crystal  functional  result
arsenic-doped ZnTe with a dopant concentration of 10^19.2 cm⁻³, annealed at 375 °C after growth at 900 °C, an anion share of 0.1 and a hydrogen partial pressure of 10^0 bar  HSE (33% exact exchange) defect energies in mass action  log10 p (cm^-3) 19.17; common logarithm of the compensating charge per cubic centimetre 17.91; dopant supersaturation -0.137 eV
WS2, doped with 10^20.45 cm⁻³ Nb, grown at 1100 °C with anion share 0.9  HSE06 defect energies with mass action  log10 p (cm^-3) 20.45; dopant supersaturation -0.167 eV